melt-quenched amorphous 49.3PbO·50.7SiO<sub>2</sub>
functional: r²SCAN+rVV10
remark: a learned potential made the glass; this method failed its lab check; its conductivities tend to be low
Allen–Feldman thermal conductivity κ<sub>AF</sub> at T = 600 K: 0.496 W/(m K)

SiO2-CaO-P2O5-B2O3 glass (32 mol% CaO, 6.1 mol% P2O5 and 4.4 mol% B2O3, balance SiO2)
functional: r²SCAN+rVV10
remark: a learned potential made the glass; this method failed its lab check; its conductivities tend to be low
Allen–Feldman thermal conductivity κ<sub>AF</sub> at T = 600 K: 0.870 W/(m K)

melt-quenched amorphous ZrO<sub>2</sub>-HfO<sub>2</sub> (molar ratio 54:46)
functional: r²SCAN+rVV10
remark: a learned potential made the glass; this method failed its lab check; its conductivities tend to be low
Allen–Feldman thermal conductivity κ<sub>AF</sub> at T = 100 K: 0.415 W/(m K)
Allen–Feldman thermal conductivity κ<sub>AF</sub> at T = 150 K: 0.590 W/(m K)
Allen–Feldman thermal conductivity κ<sub>AF</sub> at T = 200 K: 0.720 W/(m K)
Allen–Feldman thermal conductivity κ<sub>AF</sub> at T = 250 K: 0.813 W/(m K)
Allen–Feldman thermal conductivity κ<sub>AF</sub> at T = 400 K: 0.961 W/(m K)
Allen–Feldman thermal conductivity κ<sub>AF</sub> at T = 500 K: 1.01 W/(m K)

melt-quenched amorphous Al<sub>2</sub>O<sub>3</sub>–Y<sub>2</sub>O<sub>3</sub>–Sc<sub>2</sub>O<sub>3</sub>–La<sub>2</sub>O<sub>3</sub> (50 mol% Al<sub>2</sub>O<sub>3</sub>, 28 mol% Y<sub>2</sub>O<sub>3</sub>, 13 mol% Sc<sub>2</sub>O<sub>3</sub>, 9 mol% La<sub>2</sub>O<sub>3</sub>)
functional: r²SCAN+rVV10
remark: a learned potential made the glass; this method failed its lab check; its conductivities tend to be low
Allen–Feldman thermal conductivity κ<sub>AF</sub> at T = 100 K: 0.450 W/(m K)
Allen–Feldman thermal conductivity κ<sub>AF</sub> at T = 150 K: 0.653 W/(m K)
Allen–Feldman thermal conductivity κ<sub>AF</sub> at T = 200 K: 0.800 W/(m K)
Allen–Feldman thermal conductivity κ<sub>AF</sub> at T = 250 K: 0.904 W/(m K)
Allen–Feldman thermal conductivity κ<sub>AF</sub> at T = 400 K: 1.07 W/(m K)
Allen–Feldman thermal conductivity κ<sub>AF</sub> at T = 500 K: 1.13 W/(m K)

amorphous Zr55Y45 oxide
functional: r²SCAN+rVV10
remark: a learned potential made the glass; this method failed its lab check; its conductivities tend to be low
Allen–Feldman thermal conductivity κ<sub>AF</sub> at T = 600 K: 1.11 W/(m K)

amorphous Sb19Ge12Se41Te28
functional: r²SCAN+rVV10
remark: a learned potential made the glass; this method failed its lab check; its conductivities tend to be low
Allen–Feldman thermal conductivity κ<sub>AF</sub> at T = 600 K: 0.133 W/(m K)

amorphous Hf40Si37Al23 oxide
functional: r²SCAN+rVV10
remark: a learned potential made the glass; this method failed its lab check; its conductivities tend to be low
Allen–Feldman thermal conductivity κ<sub>AF</sub> at T = 100 K: 0.345 W/(m K)
Allen–Feldman thermal conductivity κ<sub>AF</sub> at T = 150 K: 0.485 W/(m K)
Allen–Feldman thermal conductivity κ<sub>AF</sub> at T = 200 K: 0.590 W/(m K)
Allen–Feldman thermal conductivity κ<sub>AF</sub> at T = 250 K: 0.669 W/(m K)
Allen–Feldman thermal conductivity κ<sub>AF</sub> at T = 400 K: 0.806 W/(m K)
Allen–Feldman thermal conductivity κ<sub>AF</sub> at T = 500 K: 0.854 W/(m K)

melt-quenched amorphous In<sub>2</sub>O<sub>3</sub>–SnO<sub>2</sub> (60 mol% In<sub>2</sub>O<sub>3</sub>, 40 mol% SnO<sub>2</sub>)
functional: r²SCAN+rVV10
remark: a learned potential made the glass; this method failed its lab check; its conductivities tend to be low
Allen–Feldman thermal conductivity κ<sub>AF</sub> at T = 600 K: 0.882 W/(m K)

melt-quenched amorphous (ZnO)<sub>0.687</sub>(GeO<sub>2</sub>)<sub>0.287</sub>(Al<sub>2</sub>O<sub>3</sub>)<sub>0.026</sub>
functional: r²SCAN+rVV10
remark: a learned potential made the glass; this method failed its lab check; its conductivities tend to be low
Allen–Feldman thermal conductivity κ<sub>AF</sub> at T = 100 K: 0.436 W/(m K)
Allen–Feldman thermal conductivity κ<sub>AF</sub> at T = 150 K: 0.558 W/(m K)
Allen–Feldman thermal conductivity κ<sub>AF</sub> at T = 200 K: 0.637 W/(m K)
Allen–Feldman thermal conductivity κ<sub>AF</sub> at T = 250 K: 0.690 W/(m K)
Allen–Feldman thermal conductivity κ<sub>AF</sub> at T = 400 K: 0.773 W/(m K)
Allen–Feldman thermal conductivity κ<sub>AF</sub> at T = 500 K: 0.799 W/(m K)

melt-quenched amorphous (HfO<sub>2</sub>)<sub>0.761</sub>(Ta<sub>2</sub>O<sub>5</sub>)<sub>0.087</sub>(SiO<sub>2</sub>)<sub>0.152</sub>
functional: r²SCAN+rVV10
remark: a learned potential made the glass; this method failed its lab check; its conductivities tend to be low
Allen–Feldman thermal conductivity κ<sub>AF</sub> at T = 100 K: 0.365 W/(m K)
Allen–Feldman thermal conductivity κ<sub>AF</sub> at T = 150 K: 0.506 W/(m K)
Allen–Feldman thermal conductivity κ<sub>AF</sub> at T = 200 K: 0.614 W/(m K)
Allen–Feldman thermal conductivity κ<sub>AF</sub> at T = 250 K: 0.695 W/(m K)
Allen–Feldman thermal conductivity κ<sub>AF</sub> at T = 400 K: 0.829 W/(m K)
Allen–Feldman thermal conductivity κ<sub>AF</sub> at T = 500 K: 0.872 W/(m K)

melt-quenched amorphous (TiO<sub>2</sub>)<sub>0.571</sub>(Ta<sub>2</sub>O<sub>5</sub>)<sub>0.149</sub>(Nb<sub>2</sub>O<sub>5</sub>)<sub>0.042</sub>(TeO<sub>2</sub>)<sub>0.238</sub>
functional: r²SCAN+rVV10
remark: a learned potential made the glass; this method failed its lab check; its conductivities tend to be low
Allen–Feldman thermal conductivity κ<sub>AF</sub> at T = 100 K: 0.371 W/(m K)
Allen–Feldman thermal conductivity κ<sub>AF</sub> at T = 150 K: 0.522 W/(m K)
Allen–Feldman thermal conductivity κ<sub>AF</sub> at T = 200 K: 0.634 W/(m K)
Allen–Feldman thermal conductivity κ<sub>AF</sub> at T = 250 K: 0.716 W/(m K)
Allen–Feldman thermal conductivity κ<sub>AF</sub> at T = 400 K: 0.854 W/(m K)
Allen–Feldman thermal conductivity κ<sub>AF</sub> at T = 500 K: 0.900 W/(m K)

melt-quenched amorphous Sb<sub>5</sub>Te<sub>47</sub>Se<sub>48</sub> (at.%)
functional: r²SCAN+rVV10
remark: a learned potential made the glass; this method failed its lab check; its conductivities tend to be low
Allen–Feldman thermal conductivity κ<sub>AF</sub> at T = 600 K: 0.146 W/(m K)